{"formula": "SnSi2Ge3", "sg": "Cm", "xc": "MACE-MPA-0 (machine-learned potential)", "average volume per atom [Å^3/atom]": 24.0}
{"formula": "TaW4", "sg": "R-3m", "xc": "PET-OMat-S (machine-learned potential)", "ΔEf [eV atom⁻¹]": -0.08}
{"formula": "B2 CoTi", "xc": "SevenNet-l3i5 (machine-learned potential)", "remark": "without LO-TO splitting", "ω_max(Γ) [cm⁻¹]": 117}
{"formula": "NiCoPd2Ge2Si2", "sg": "Pm", "xc": "GGA-PBEsol", "density of states N(E) averaged over approximately EF ± 0.2 eV [states/eV per atom]": 0.293}
{"formula": "Rb2OsCl3Br3", "sg": "Fmm2", "case": "on the lattice of K2OsCl3Br3", "xc": "GGA-PBEsol", "average nearest-neighbor distance ⟨dNN⟩ [Å]": 2.632, "average Rb-site bond length (12 nearest neighbors) [Å]": 3.520}
{"formula": "ZnCd2BeSe4", "sg": "Pm", "xc": "GGA-PBE", "electron band mass [m_0]": 0.11}
{"formula": "α-Ge3N4", "case": "+2% biaxial strain in the (0001) plane, other dimensions held", "xc": "DFT-LDA", "remark": "doubtful", "reciprocal of the direction-averaged inverse hole effective mass [m_0]": 1.362}
{"formula": "SnRuSr2O6", "sg": "P4/mbm", "xc": "MACE-MPA-0 (machine-learned potential)", "maximum phonon frequency at Γ (simulation cell) [cm⁻¹]": 714.1, "relative energy E_rel (reference: I4/m ordering) [meV per atom]": -27.98}
{"formula": "Mn2CsB2", "sg": "I4/mmm", "xc": "MACE-MPA-0 (machine-learned potential)", "bulk modulus K [GPa]": 39}
{"formula": "HfSnO3", "sg": "R-3", "case": "-3% biaxial strain in the (0001) plane", "xc": "rev-vdW-DF2", "average volume per atom [Å^3/atom]": 16.8}
{"formula": "CrMnO4", "sg": "Cmmm", "case": "+2.4% uniaxial strain along [001]", "xc": "GGA-PBE", "length of lattice vector a [Å]": 6.241, "unit cell dimension b [Å]": 6.243, "c [Å]": 2.959, "crystallographic density Dx [g/cm3]": 4.923, "average nearest-neighbor distance ⟨dNN⟩ [Å]": 1.907, "minimum first-shell coordination distance d_min of O [Å]": 1.906}
{"formula": "PbLa2", "sg": "P6_3/mmc", "xc": "PET-OMat-S (machine-learned potential)", "modulus of rigidity (Hill average) [GPa]": 18.38, "Young's modulus (Voigt–Reuss–Hill average) [GPa]": 48.51, "c11 [GPa]": 68.15, "c12 [GPa]": 43.87, "c13 [GPa]": 23.11, "c33 [GPa]": 87.34}
{"formula": "Sr2PbO4-type SnCd2O4", "xc": "GGA-PBEsol", "electron band mass [m_0]": 0.13, "expt.": "SnCd2O4 (phase not stated): electron mass 0.22 m_e (film, 2.8e+20 carriers per cm³, degenerate n-type, varies with carrier density)"}
{"formula": "Al3In2Sc3N8", "sg": "Cm", "case": "+1.5% biaxial strain in the (010) plane", "xc": "GGA-PBE", "reciprocal of the direction-averaged inverse hole effective mass [m_0]": 0.509, "energy relative to the unstrained structure [meV per atom]": 4.161, "mean in-plane stress (negative in compression) [GPa]": 4.058}
{"formula": "CuI2", "case": "2D form", "xc": "vdW-DF-C09", "remark": "without LO-TO splitting", "ω_max(Γ) [cm⁻¹]": 206}
{"formula": "PbHgRu4", "sg": "P-6m2", "xc": "WC", "calculated band gap [eV]": 0.00}
{"formula": "Zr8C3N5", "sg": "C2/m", "case": "C2/m order with 29% unlike pairs", "xc": "PET-OMat-S (machine-learned potential)", "ΔEf [eV atom⁻¹]": -1.51}
{"formula": "zinc blende ZnS", "sg": "F-43m", "case": "+1.5% biaxial strain in the (001) plane", "xc": "BLYP", "lowest zone-center optical phonon frequency (negative if imaginary) [cm⁻¹]": 232.9}
{"formula": "CdCaGeP2", "sg": "P6_3mc", "case": "+2% uniaxial strain along [11-20], other dimensions held", "xc": "HSE", "calculated band gap [eV]": 0.39}
{"formula": "MoTiS2Se2", "sg": "P3m1", "case": "+1.5% biaxial strain in the (0001) plane", "xc": "rVV10", "remark": "doubtful", "density of states N(E) averaged over approximately EF ± 0.2 eV [states/eV per atom]": 0.221}
{"formula": "ordered In0.25Al0.75N", "sg": "P3m1", "case": "at 10 GPa", "xc": "GW (G0W0@PBE)", "calculated minimum direct band gap [eV]": 2.752}
{"formula": "ordered Ge0.125Si0.875", "sg": "P-43m", "xc": "PET-OMAD-S (machine-learned potential)", "ΔEf [eV atom⁻¹]": 0.00}
{"formula": "NaHSeO4", "sg": "P21/c", "case": "on the lattice of NaHSO4", "xc": "r²SCAN", "calculated band gap [eV]": 4.56}
{"formula": "AlGa5In2N8", "sg": "P3m1", "case": "-0.8% biaxial strain in the (0001) plane", "xc": "GFN1-xTB (tight binding)", "average volume per atom [Å^3/atom]": 13.7}
{"formula": "ordered Al0.875Ga0.125N", "sg": "P3m1", "xc": "GGA-PBEsol", "reciprocal of the direction-averaged inverse hole effective mass [m_0]": 0.794}
{"formula": "PtVSi", "sg": "F-43m", "xc": "HSEsol", "largest atomic spin magnetic moment [Bohr magnetons]": 1.183}
{"formula": "Ba2H3NO6", "sg": "P-62m", "case": "on the lattice of Sr2H3NO6", "xc": "GW (G0W0@PBE)", "calculated band gap [eV]": 5.15}
{"formula": "ScGe2TaO6", "sg": "Amm2", "xc": "MACE-MPA-0 (machine-learned potential)", "lowest zone-center optical phonon frequency (negative if imaginary) [cm⁻¹]": 73.13}
{"formula": "IrRhAl6", "sg": "P-6m2", "xc": "GGA-PBEsol", "average volume per atom [Å^3/atom]": 14.2}
{"formula": "CdSn2O3", "case": "sheet, on the lattice of MgSn2O3", "xc": "DFT-LDA", "ionization potential [eV]": 4.95}
{"formula": "TiSiC2", "sg": "R3m", "case": "-0.75% biaxial strain in the (0001) plane", "xc": "GGA-PBEsol", "lowest zone-center optical phonon frequency (negative if imaginary) [cm⁻¹]": 160.2}
{"formula": "Co6PtFe", "sg": "P4/mmm", "xc": "GGA-PBEsol", "ΔEf [eV atom⁻¹]": 0.01}